Calculations on the Sr-Mg-Au compound Sr3Mg2Au4 in C2/m with DFT-r2SCAN yield an elastic constant (C11) of 53.2 GPa, an elastic constant (C12) of 48.8 GPa, an elastic constant (C13) of 32.1 GPa, an elastic constant (C22) of 74.3 GPa, an elastic constant (C23) of 37.5 GPa and an elastic constant (C33) of 73.2 GPa.
Calculations on the barium palladium copper germanide BaPdCuGe2 in I-4m2 with DFT-r2SCAN yield a width of hyperbolic range of 0.00 eV and a mean interband ε2 from 800 to 2500 nm of 14.
With r²SCAN+U, we obtain for the barium iron titanium oxide Ba3Fe2TiO9 in P-3m1 a field gradient Vzz (Ti) of 0.165 ×10²¹ V/m², a field gradient's asymmetry (Ti) of 0.00, a quadrupole coupling size (Ti) of 0.983 MHz and a highest NQR line (Ti) of 0.211 MHz.
With DFT-r2SCAN, we obtain for TaCu2LaRa2O8 in P4/mmm an energy above hull of 0.0 meV/atom, a cohesive energy of 5.83 eV/atom, a density of 8.64 g/cm³ and a formation energy with spin-orbit coupling of -2.592 eV/atom.
With DFT-r2SCAN, we obtain for Y2PdGa6 in Fm-3m an interband ε2 (0.5 eV) of 43, an interband ε2 (0.75 eV) of 29, an interband ε2 (1 eV) of 27, an interband ε2 (1.25 eV) of 30, an interband ε2 (1.5 eV) of 32 and an interband ε2 (2 eV) of 33.
With DFT-r2SCAN, we obtain for the Ca-Ni-Cu compound Ca2NiCu3 in P63/mmc an absorption of a small sphere in water (400 to 700 nm) of 26 μm²/μm³ and an absorption of a small sphere in water (700 to 1350 nm) of 5.2 μm²/μm³.
Calculations on NiCa2AsN in P4/mmm with DFT-r2SCAN yield a magnetisation of 0.013 T and a spin polarisation at Fermi level of 2 %.
With DFT-r2SCAN, we obtain for Gd3Al4AmO12 in Pm a nearest neighbours (Al–O) of 1.89 Å, a nearest neighbours (Gd–O) of 2.31 Å and a nearest neighbours (Am–O) of 2.35 Å.
Calculations on the Eu-Cd-Pb compound EuCdPb in P63mc with DFT-r2SCAN yield a sunlight absorbed by an opaque piece of 45 %, a daylight through a 10 nm film of 12 %, a width of hyperbolic range of 0.00 eV and a mean interband ε2 from 800 to 2500 nm of 19.
With DFT-r2SCAN, we obtain for the lanthanum copper germanide La2CuGe3 in P-6m2 an absorption of a small sphere in water (400 to 700 nm) of 16 μm²/μm³ and an absorption of a small sphere in water (700 to 1350 nm) of 5.0 μm²/μm³.
Calculations on the La-Cu-Zn compound La3CuZn3 in Imm2 with DFT-r2SCAN yield a resistivity times mean free path along worst axis of 24.8 ×10⁻¹⁶ Ω m².
Calculations on LaPbO2Cl in P21/m with DFT-r2SCAN yield a field gradient Vzz (Pb) of -22.9 ×10²¹ V/m², a field gradient's asymmetry (Pb) of 0.64, a field gradient Vzz (La) of 7.15 ×10²¹ V/m², a field gradient's asymmetry (La) of 0.39, a quadrupole coupling size (La) of 35.6 MHz and a highest NQR line (La) of 7.51 MHz.
Calculations on ordered TiGe0.5Si1.5 in Pmmn with DFT-r2SCAN yield an electrons per atom (filled shells, Ti 3d) of 3.2, a band centre from the Fermi level (filled shells, Ti 3d) of -2.47 eV, an electrons per atom (filled shells, Ge 4s) of 1.4, a band centre from the Fermi level (filled shells, Ge 4s) of -9.55 eV, an electrons per atom (filled shells, Ge 4p) of 2.9 and a band centre from the Fermi level (filled shells, Ge 4p) of -4.36 eV.
Calculations on the lithium cadmium gallium selenide LiCd2GaSe4 in I-4 with r²SCAN + spin-orbit coupling yield a valence split off energy of 0.37 eV, a valence spin splitting of 0.00 meV and a conduction spin splitting of 0.00 meV.
Calculations on the zirconium titanium selenide ZrTi2Se4 in C2/m with DFT-r2SCAN yield a states at the Fermi level of 0.38 per eV per atom.
Calculations on Y3Mg3CuAgAu in P-6 with DFT-r2SCAN (remark: metallic, and in good metals electrons carry most of the heat) yield a bulk over shear modulus of 2.68, a longitudinal sound speed of 4.15 km/s, a transverse sound speed of 2.07 km/s, a mean sound speed of 2.32 km/s, a Debye temperature of 245 K and a minimum lattice thermal conductivity of 0.58 W/(m K).
Calculations on the platinum gold boride Pt2AuB2 in I4/mmm with DFT-r2SCAN yield a mean interband ε2 from 800 to 2500 nm of 3.4.
Calculations on the Tm-Pd-Zn compound TmPdZn in P-62m with DFT-r2SCAN yield a mean Bader charge (Tm) of 1.60 e, a mean Bader charge (Pd) of -1.42 e and a mean Bader charge (Zn) of -0.18 e.
Calculations on the sodium thallium calcium chloride NaTlCaCl6 in P-31c with r²SCAN+rVV10 yield a volume of 26.6 Å³/atom.
Calculations on Ca2MgSnCl8 in P2/m with r²SCAN+rVV10 yield a distance to the next valence band of 1.40 eV.
Calculations on C10H7FN2O2 in P21 with r²SCAN+rVV10 shifted to the HSE06 gap yield a refractive index at 589 nm (at 25° from a) of 1.57, a refractive index at 589 nm (along b) of 1.97 and a refractive index at 589 nm (at 28° from c) of 2.48.
Calculations on the magnesium tantalum carbide MgTa5C6 in C2/m with DFT-r2SCAN yield a bulk modulus of 300 GPa.
Calculations on Y4AsS3 in I4/mmm with DFT-r2SCAN yield a unscreened plasma energy of free electrons of 5.71 eV, a least unscreened plasma energy over polarisations of 5.37 eV, a lowest plasmon of 2.31 eV, a width of clear window above plasmon of 0.14 eV, a plasmonic quality −ε1/ε2 at 633 nm of 2.5 and a sunlight absorbed by an opaque piece of 34 %.
With r²SCAN+rVV10, we obtain for the barium yttrium sulfide BaY2S4 in Cmcm a calculated band gap of 1.64 eV.
Calculations on the Fe-Rh-Cu compound Fe3Rh4Cu in R-3m with DFT-r2SCAN yield a nearest neighbours (Fe–Rh) of 2.53 Å and a nearest neighbours (Rh–Cu) of 2.60 Å.
Calculations on YAl4 in Imma with DFT-r2SCAN yield a unscreened plasma energy of free electrons of 4.14 eV, a least unscreened plasma energy over polarisations of 3.32 eV, a lowest plasmon of 14.81 eV, a plasmonic quality −ε1/ε2 at 633 nm of 0.22, a sunlight absorbed by an opaque piece of 32 % and a daylight through a 10 nm film of 12 %.
Calculations on the Ta-W-Ru compound Ta3WRu in Cmcm with DFT-r2SCAN yield an absorption of a small sphere in water (400 to 700 nm) of 8.5 μm²/μm³ and an absorption of a small sphere in water (700 to 1350 nm) of 3.0 μm²/μm³.
Calculations on CuGa2Se4 in P-42m with DFT-r2SCAN (remark: metallic, and in good metals electrons carry most of the heat) yield a bulk over shear modulus of 2.31, a longitudinal sound speed of 3.80 km/s, a transverse sound speed of 1.99 km/s, a mean sound speed of 2.23 km/s, a Debye temperature of 232 K and a minimum lattice thermal conductivity of 0.53 W/(m K).
With DFT-r2SCAN, we obtain for BaTaF7 in P21/c a volume of 16.8 Å³/atom.
Calculations on the rubidium cerium magnesium bromide RbCeMgBr6 in P-31c with r²SCAN+U yield an other spins edge below the valence band top of 1.45 eV and an other spins edge above the conduction band bottom of 0.85 eV.
With r²SCAN+rVV10, we obtain for C15H10N2O2S in Cc a mean electron mass of 23.00 m_e.
With r²SCAN+rVV10, we obtain for ordered SbSeBr0.5Cl0.5 in P3m1 an electron mass (in the ab plane) of 0.25 m_e and an electron mass (along c) of 1.6 m_e.